First-principles data

Formula & Space group & System & Method & Average DOS within approximately ±0.4 eV of the Fermi level [states/eV per atom] \\
\hline
La$_2$CuO$_4$ (lanthanum cuprate) & Cmce & Cl replacing O (6-fold site), on 1 of 16 sublattice sites & r2SCAN meta-GGA & 0.129 \\